DFT results

## CsCl-type RhIn, -3% biaxial strain in the (001) plane
HSE03 results
remark: doubtful
total energy per atom referenced to zero strain: -3.255 meV per atom

## rhombohedral Bi2Te3 (#166), -3.6% uniaxial strain along [1-100]
r2SCAN+D4 results
total energy per atom referenced to zero strain: 7.438 meV per atom
longitudinal stress in uniaxial tension (+) or compression (−): -1.815 GPa

## L12 FePt3, +0.8% biaxial strain in the (001) plane
MEAM (force field) results
remark: not the ground state
total energy per atom referenced to zero strain: 1.238 meV per atom
⟨σ∥⟩ (tension positive): 1.702 GPa

## hexagonal WSi2 (P6222), -1% uniaxial strain along [1-100]
r²SCAN results
total energy per atom referenced to zero strain: 1.782 meV per atom
longitudinal stress in uniaxial tension (+) or compression (−): -4.339 GPa

## AgF2H (#194), +1.5% shear strain between [1-100] and [0001]
r²SCAN results
total energy per atom referenced to zero strain: 0.022 meV per atom
τ: 0.039 GPa

## Te2O3F2 (#2), +2% biaxial strain in the (001) plane
rVV10 results
total energy per atom referenced to zero strain: 2.730 meV per atom
⟨σ∥⟩ (tension positive): 1.422 GPa

## Al3B2As5 (#44), -1.5% biaxial strain in the (100) plane
PBEsol results
total energy per atom referenced to zero strain: 5.858 meV per atom
⟨σ∥⟩ (tension positive): -3.380 GPa

## Sn2Ge2SSe3 (#6), +3% biaxial strain in the (001) plane
rev-vdW-DF2 results
total energy per atom referenced to zero strain: 10.67 meV per atom
⟨σ∥⟩ (tension positive): 2.031 GPa